First-principles data

| crystal | space group | theory | remark | heat of formation [eV per atom] |
|---|---|---|---|---|
| tetragonal Ni2Pd2GeSi | No. 99 | PBEsol | - | -0.62 |
| tetragonal Cu2LuMg | No. 123 | r2SCAN-L | doubtful: it includes the strain energy of another functional's geometry | -0.15 |